First-principles data

amorphous HfO2, S on O's site; HSE06 (remark: this method missed its lab check; a learned potential made the glass); standard deviation of the vertical +1 → +2 trap level above the valence band edge, taken over sites 0.52 eV; standard deviation of the vertical +1 → 0 trap level above the valence band edge, taken over sites 0.47 eV; standard deviation of the vertical 0 → +1 trap level above the valence band edge, taken over sites 0.15 eV; standard deviation of the vertical -1 → 0 trap level above the valence band edge, taken over sites 0.23 eV
melt-quenched amorphous ZrO (atomic ratio Zr:O = 33.3:66.7), W_{Zr} center; HSE06 (remark: this method missed its lab check; a learned potential made the glass); standard deviation of the vertical +2 → +1 trap level above the valence band edge, taken over sites 0.12 eV; standard deviation of the vertical +1 → +2 trap level above the valence band edge, taken over sites 0.14 eV; standard deviation of the vertical +1 → 0 trap level above the valence band edge, taken over sites 0.19 eV; standard deviation of the vertical 0 → +1 trap level above the valence band edge, taken over sites 0.18 eV; standard deviation of the vertical -1 → 0 trap level above the valence band edge, taken over sites 0.17 eV